Calculated properties

[HSE06 hybrid DFT] h-BN [P63/mmc], started as P63/mmc: theoretical band gap = 5.5 eV [measured: band gap 6.4 eV (hexagonal, approximate)]
[HSE06 hybrid DFT] GaN2Nb [P3m1, trigonal]: theoretical band gap = 0.0 eV
[M06] F6InSb [R-3, rhombohedral]: theoretical band gap = 5.1 eV
[r2SCAN meta-GGA] Mg5S2Se3TeZn [P1, triclinic]: theoretical band gap = 2.9 eV
[HLE17] BCaN3Sr2 [P4/mmm, tetragonal]: theoretical band gap = 1.5 eV
[HISS+SOC] Al3In5P4Sb4 [R3m, rhombohedral]: theoretical band gap = 0.2 eV
[WC] Al2PSb [Pmc21]: theoretical band gap = 0.8 eV
[HSE06 hybrid DFT] disilicon dinitride oxide [Cmc21, orthorhombic], +0.8% biaxial strain in the (100) plane: theoretical band gap = 6.5 eV
[HSE06 hybrid DFT] Se4Tl2Zn [I-4, tetragonal]: theoretical band gap = 1.0 eV
[HSE06 hybrid DFT] C2STa4Zn [P-6m2, hexagonal]: theoretical band gap = 0.0 eV
[DFT-LDA] STeW [R3m, rhombohedral]: theoretical band gap = 0.5 eV
[HSE06 hybrid DFT] Ir2Li [Fd-3m, cubic]: theoretical band gap = 0.0 eV
[DD-r2SCANH] Al2K2Se3Te [C2, monoclinic]: theoretical band gap = 4.4 eV
[LDA+SOC] ordered Hf0.5Ti0.5S2 [P-3m1, trigonal], +3.6% biaxial strain in the (0001) plane: theoretical band gap = 0.2 eV
[r2SCAN-L] half-Heusler titanium cobalt antimonide [F-43m, cubic], -1% uniaxial strain along [110]: theoretical band gap = 1.0 eV
[M06-SX] NiAs-type AlAs [P63/mmc]: theoretical band gap = 0.0 eV [measured: AlAs (F-43m): band gap 2.16 eV (298 K)]